Computed values

1. fluorinated monoclinic HfO2(-111), with 18.3 F per nm², reaction Hf* + NMe3(g) → Hf(NMe3)* at a top Hf atom (originally bonded to 6 F; already out on the surface, 6.3 Å from its lattice site), in a rebuilt form of the surface, 1.31 nm² cell: RPBE//r2SCAN+rVV10 (remark: not checked against measurements; the surface has many rebuilt forms, and lower ones may exist; the surface is metastable, as it has a lower form) energy of reaction for ligand uptake -0.32 eV
2. (01-12) GaF3 with one additional GaF3 unit, reaction GaBr2* + F* + SiBr4(g) → GaBr3* + SiFBr3(g) at the added Ga atom (originally bonded to 6 F), 2.01 nm² slab cell: HSE06-D3(BJ)//r2SCAN+rVV10 (remark: not checked against measurements; a state may be metastable) energy of reaction for ligand uptake -0.74 eV
3. sixfold-coordinated site on the α-AlF3 (01-12) surface, reaction Al(acac)2* + F* + Hacac(g) → Al(acac)3* + HF(g) at a top Al atom (originally bonded to 6 F), 1.92 nm² slab cell: ωB97M-V//r2SCAN+rVV10 (remark: not checked against measurements; a state may be metastable; crowded by its periodic images) energy of reaction for ligand uptake 0.78 eV